Calculated properties

- aluminum nitride (AlN), Cr substituting for Al, charge -1, spin 2, about C3v symmetry, nucleus: N with 3 Al at 1.86 Å and 1 Cr at 2.03 Å, 2.03 Å from the atom with the most spin: r2SCAN on HSE06 geometries e²Qq/h (¹⁴N) 0.41 MHz, Voronoi spin population of the atom 0.036 electrons
- β-Si3N4 (P63/m), Hf on Si's site next to a vacancy of N, charge 0, spin 1/2, on the N site with 3 Si at a mean 1.73 Å, about Cs symmetry, nucleus: N with 2 Si at 1.71 Å and 1 Hf at 2.07 Å, 2.07 Å from the atom with the most spin: DD-PBE0 on HSE06 geometries (remark: the sign means little, as η is near 1) e²Qq/h (¹⁴N) -1.57 MHz
- gallium nitride (GaN), Sc-Li pair (Sc_Ga–Li_Ga), charge 0, spin 1, about Cs symmetry, nucleus: N with 2 Ga at 1.89 Å, 1 Li at 1.94 Å and 1 Sc at 2.02 Å, 3.29 Å from the atom with the most spin: r2SCAN on HSE06 geometries e²Qq/h (¹⁴N) 1.56 MHz, Voronoi spin population of the atom 0.136 electrons
- c-boron nitride, H-Si pair (H_i–Si_B), charge +1, spin 1/2, about C3v symmetry, nucleus: N with 3 B at 1.56 to 1.59 Å and 1 Si at 1.70 Å, 1.97 Å from the atom with the most spin, mean of 3 alike: r2SCAN on HSE06 geometries (remark: this charge is never the stable one) e²Qq/h (¹⁴N) -0.62 MHz, Voronoi spin population of the atom 0.054 electrons